{"formula": "a-InGaO (In:Ga = 1:2)", "case": "In atom (with a share of the trapped electrons; neighbours O at 2.13, 2.23, 2.32 and 2.64 Å; nearest metal In at 2.88 Å; 2.04 Å from the defect) at an O vacancy holding one H (charge -1; as H on metal; the missing O was bonded to 4 In; nearest metals In at 2.0 Å, In at 2.1 Å, In at 2.2 Å, In at 2.8 Å and Ga at 3.3 Å)", "xc": "r2SCAN ΔSCF", "remark": "not checked against measurements; a learned potential made the glass; metals trap two of the electrons, and in HSE06 such forms are almost never as stable as charge +1; without the cell's charged background, about 0.2 eV higher per unit of positive charge", "In 3d XPS binding energy shift vs. the mean over In atoms in the defect-free film [eV]": -0.04}
{"formula": "gaseous TaF5(C2H4)", "case": "name: (ethylene)pentafluorotantalum", "xc": "ωB97X-D3(BJ)", "max. bond angle F-Ta-F [deg]": 168}